With DD-r2SCAN, we obtain for a Mg dopant on a Hf site paired with a La dopant on a Hf site in orthorhombic hafnium oxide (HfO₂) (Pca2₁, #29) (in its lowest form at each charge) (remark: the supercell may bias an open shell's anisotropy; not checked against measurements) a formation energy sensitivity to equibiaxial tensile strain in the (001) plane for the defect with charge 0, ∂E_form/∂ε of -154 meV/% and a formation energy change per unit tensile strain under [100] uniaxial stress, defect charge 0 of 60 meV/%.